Computed values

With r2SCAN, we obtain for PbCdTeO₆ [P3̄1c] a formation enthalpy of -1.11 eV/atom.